formula & space group & system & theory & remark & log10 of the vacancies per host atom needed to trap half of the I (100 °C) & log10 of the vacancies per host atom needed to trap half of the I (400 °C) & log10 of the vacancies per host atom needed to trap half of the I (800 °C) \\
\hline
TiSi (titanium monosilicide) & Pnma & one I atom captured by the Si monovacancy & r2SCAN & not checked against measurements; the lowest interstitial has a host atom off its site, which may take a high barrier to reach; in the undisturbed crystal it would dissolve less, bind to vacancies much more strongly and perhaps move faster; the small cell strains the interstitial, raising its energy & -90.2 & -49.9 & -31.2 \\